r²SCAN predicts that SnMgSr (Pnma) has a formation energy from the elements of -0.7 eV/atom.
r2SCAN+rVV10 gives In2Sc3Te6 (C2/m) a formation energy from the elements of -1.1 eV/atom.
r2SCAN+rVV10 predicts that Al6Sr2O11 (Pnnm) has a formation energy from the elements of -3.4 eV/atom.
r²SCAN gives Sn3AuPd5 (P63/mcm) a formation energy from the elements of -0.4 eV/atom.
r²SCAN gives PtFe7N2 (Fm-3m) a formation energy from the elements of -0.1 eV/atom.
r2SCAN+rVV10 predicts that Sc2CaS4 (Pnma) has a formation energy from the elements of -2.3 eV/atom.
r2SCAN+U predicts that LTO NiNd2O4 has a formation energy from the elements of -3.0 eV/atom.
r2SCAN+rVV10 gives Sr2TeCl2 (P-3m1) a formation energy from the elements of -2.6 eV/atom.
r2SCAN+U predicts that V2Cu2CaO8 (P-1) has a formation energy from the elements of -2.1 eV/atom.
r²SCAN predicts that CaWO4 (I41/a) has a formation energy from the elements of -2.9 eV/atom. In experiments on it, the formation enthalpy is -1645.2 kJ/mol (scheelite, 298.15 K).
r²SCAN gives CaAlO(BO3) (Ccc2) a formation energy from the elements of -3.1 eV/atom.
r²SCAN predicts that tetraarsenic triselenide (Pnma) has a formation energy from the elements of -0.1 eV/atom.